{"compound": "amorphous In-Ga oxide (In:Ga = 2:1)", "system": "O atom (bonded to 2 In and 1 Ga; to 3 In and 1 Ga without the defect; 3.26 Å from the defect) at an O vacancy holding one H (charge -1; as H on metal; the missing O was bonded to 4 In; nearest metals In at 2.0 Å, In at 2.2 Å, In at 2.4 Å, In at 2.6 Å and Ga at 3.4 Å)", "method": "HSE06 on r2SCAN geometries", "remark": "such values missed their lab check; a learned potential made the glass; it may ionize in a larger cell; metals trap two of the electrons, and in HSE06 such forms are almost never as stable as charge +1; includes a lasting rearrangement of the glass", "¹⁷O quadrupolar coupling constant C_Q [MHz]": 5.29}
{"compound": "amorphous multicomponent oxide with In, Ga and Zn cations in a mole ratio of 1:4:1", "system": "O atom (bonded to 2 Ga and 1 Zn; 2.84 Å from the defect) at interstitial H (charge -1; as a hydroxyl; nearest metals Ga at 2.5 Å, Ga at 2.7 Å, In at 2.7 Å, In at 2.7 Å and Zn at 2.8 Å)", "method": "r2SCAN", "remark": "such values missed their lab check; a learned potential made the glass; metals trap two of the electrons, and in HSE06 such forms are almost never as stable as charge +1; includes a lasting rearrangement of the glass", "¹⁷O quadrupolar coupling constant C_Q [MHz]": 6.06, "quadrupolar asymmetry parameter ηQ": 0.33}
{"compound": "amorphous In-Ga mixed oxide with a molar In-to-Ga ratio of 3:1", "system": "O atom (bonded to 4 In at 2.06 to 2.23 Å), pristine, quenched model 8", "method": "r2SCAN with semicore states", "remark": "such values missed their lab check; a learned potential made the glass", "¹⁷O quadrupolar coupling constant C_Q [MHz]": 2.48}
{"compound": "amorphous In-Zn mixed oxide with a molar In-to-Zn ratio of 2:1", "system": "O atom (bonded to 4 In at 2.12 to 2.40 Å), pristine, quenched model 4", "method": "r2SCAN with semicore states", "remark": "such values missed their lab check; a learned potential made the glass; the sign means little, as η is near 1", "¹⁷O quadrupolar coupling constant C_Q [MHz]": 2.32}
{"compound": "amorphous Ga-Zn mixed oxide with a molar Ga-to-Zn ratio of 5:1", "system": "O atom (bonded to 2 Ga and 1 Zn; 3.05 Å from the defect) at interstitial H (charge -1; as H on metal; nearest metals Ga at 1.5 Å, Ga at 2.4 Å, Ga at 2.6 Å, Ga at 3.0 Å and Ga at 3.1 Å)", "method": "r2SCAN", "remark": "such values missed their lab check; a learned potential made the glass; usually not the lowest form at this charge", "¹⁷O quadrupolar coupling constant C_Q [MHz]": 5.78, "quadrupolar asymmetry parameter ηQ": 0.20}
{"compound": "amorphous In-Zn mixed oxide with a molar In-to-Zn ratio of 1:1", "system": "O atom (of a hydroxyl; neighbours Zn at 2.04 Å (which has 4 O), Zn at 2.11 Å (5 O), Zn at 2.14 Å (4 O); H at 0.974 Å; 0.97 Å from the defect) at interstitial H (charge -1; as a hydroxyl; nearest metals Zn at 2.4 Å, Zn at 2.5 Å, Zn at 2.6 Å, Zn at 2.8 Å and In at 3.3 Å)", "method": "r2SCAN", "remark": "such values missed their lab check; a learned potential made the glass; it may ionize in a larger cell; metals trap two of the electrons, and in HSE06 such forms are almost never as stable as charge +1", "¹⁷O quadrupolar coupling constant C_Q [MHz]": -5.94, "quadrupolar asymmetry parameter ηQ": 0.38}
{"compound": "amorphous multicomponent oxide with In, Ga and Zn cations in a mole ratio of 5:1:6", "system": "O atom (bonded to 2 In and 1 Zn; to 3 In and 1 Zn without the defect; 3.26 Å from the defect) at an O vacancy holding one H (charge +1; as H on metal; the missing O was bonded to 3 In; nearest metals In at 2.1 Å, In at 2.3 Å, In at 2.5 Å, Zn at 3.4 Å and In at 3.5 Å)", "method": "HSE06 on r2SCAN geometries", "remark": "such values missed their lab check; a learned potential made the glass", "¹⁷O quadrupolar coupling constant C_Q [MHz]": 0.97}
{"compound": "amorphous In-Ga mixed oxide with a molar In-to-Ga ratio of 1:2", "system": "O atom (bonded to 2 In and 1 Ga; 2.00 Å from the defect) at an O vacancy (charge 0; the missing O was bonded to 2 In and 1 Ga; nearest metals Ga at 1.4 Å, In at 2.1 Å, In at 2.5 Å, Ga at 2.9 Å and Ga at 3.3 Å)", "method": "r2SCAN", "remark": "such values missed their lab check; a learned potential made the glass", "¹⁷O quadrupolar coupling constant C_Q [MHz]": 5.49, "quadrupolar asymmetry parameter ηQ": 0.34}